According to MACE-MPA-0 (machine-learned potential), NbCo intermetallic (Pnma) has an enthalpy of formation of -0.07 eV/atom.
At the MACE-MPA-0 (machine-learned potential) level, EuNi₄Sb₂ (europium nickel antimonide) (I4/mcm) shows a G_VRH of 35.31 GPa, a Hill Young's modulus EH of 95.12 GPa, a total-energy difference E − E_R3̄m of -60.63 meV per atom, a polycrystalline Poisson's ratio ν (Hill average) of 0.347, a speed of sound (longitudinal, polycrystalline) of 4.150 km s⁻¹ and an aggregate shear-wave velocity VS of 2.010 km s⁻¹.
According to PBEsol+D3, CBrN (R3m) has a computed E_gap of 5.45 eV.
According to r2SCAN meta-GGA, Rb2TaNbO6 (Imm2) (on the lattice of K2TaNbO6) has a conduction-band effective mass of 0.47 mₑ.
According to SevenNet-0 (machine-learned potential), Ba2Zn2Sn (C2/c) has a bulk modulus B0 of 27 GPa.
According to GW (G0W0@PBEsol), NiAs-type BaO (P63/mmc) (-2.4% biaxial strain in the (11-20) plane, other dimensions held) has a computed E_gap of 3.70 eV. In the lab, unstrained BaO (Fm-3m) shows a band gap of 3.9 eV.
According to PET-OMat-S (machine-learned potential), Co₅Pd intermetallic (P3̄m1) has a stiffness matrix element C44 of 76.18 GPa, a polycrystalline Poisson's ratio ν (Hill average) of 0.281, a speed of sound (longitudinal, polycrystalline) of 5.629 km s⁻¹, an aggregate shear-wave velocity VS of 3.105 km s⁻¹ and a Debye temperature from elastic constants of 453.0 K.
According to SCAN+rVV10, KMnCl3 (Pm-3m) (-2% biaxial strain in the (111) plane) has a max. atomic spin moment ms of 4.455 μ_B. Experimentally, unstrained KMnCl3 (α, Pnma) has an ordered moment of 4.6 μB (for Mn).
At the MACE-MPA-0 (machine-learned potential) level, Ti₃Co₇ intermetallic (C2/m) shows a bulk modulus B0 of 186 GPa.
At the MS0 level, NpCl₃ (neptunium chloride) (P6₃/m) shows a magnetization M of 1.00 μB per atom.
According to HSE06 hybrid DFT, BaWO₄ (barium tungsten oxide) (I4₁/amd) has a lattice parameter a of 8.043 angstrom, a lattice parameter c of 7.190 angstrom, a density of 5.500 g/cc and a mean nearest-neighbour distance of 1.935 angstrom. In the lab, BaWO4 (tetragonal, I41/a) shows a density of 6.4 g/cm³.
According to PET-OMAD-S (machine-learned potential), Cd₂SeTe (P3m1) ((112̄0) in-plane biaxial strain of +3%, no out-of-plane cell relaxation) has a strain energy per atom of 16.52 meV per atom and an average in-plane stress (tensile positive) of 2.665 GPa.
According to PBEsol+D3(BJ), CO2 (Pbcn) has a computed direct band gap of 6.605 eV.
At the PET-OMat-S (machine-learned potential) level, CdCu₄In intermetallic (F4̄3m) (remark: without LO-TO splitting) shows a maximum zone-center phonon frequency (no LO-TO splitting) of 287 1/cm.
According to DFT (PBEsol), ZrTiGe₂O₈ (I4̄) has a V/N of 9.9 Å3/atom.
At the HSE06 hybrid DFT level, SrAuBi intermetallic (P4/nmm) shows a density of states within about 0.2 eV of the Fermi energy of 0.168 states/eV per atom.
At the PET-OMat-S (machine-learned potential) level, CaFeC (calcium iron carbide) (P4/nmm) shows a V/N of 16.4 Å3/atom.
According to SevenNet-l3i5 (machine-learned potential), Zn2HgSSe2 (Cmc21) has a V/N of 24.7 Å3/atom.
At the r2SCAN meta-GGA level, MoAl5 (R32) shows a computed E_gap of 0.00 eV.
At the HSE06 hybrid DFT level, MnCu₄S₅ (manganese copper sulfide) (I4̄) shows a computed E_gap of 0.00 eV.
According to rVV10, CSe2 (Pbcn) (remark: doubtful) has a conduction-band effective mass of 0.97 mₑ.
According to SevenNet-0+D3(BJ) (machine-learned potential), CdInSbTe (R3m) has a G_VRH of 8.66 GPa, a Hill Young's modulus EH of 24.23 GPa, a stiffness matrix element C11 of 52.80 GPa, a stiffness matrix element C12 of 33.54 GPa, a stiffness matrix element C13 of 33.13 GPa and a stiffness matrix element C33 of 57.33 GPa.
According to DFT (PBEsol), SmSeF (P4/nmm) has a density of states within about 0.2 eV of the Fermi energy of 3.177 states/eV per atom, an electron spin polarization in an energy window around EF of 94.15 % and a max. atomic spin moment ms of 5.187 μ_B.
According to PET-OMAD-S (machine-learned potential), Zr₄Rh₄SbAs₃ (P4̄3m) (under uniaxial strain of -0.75% in the [001] direction) has a V/N of 18.8 Å3/atom.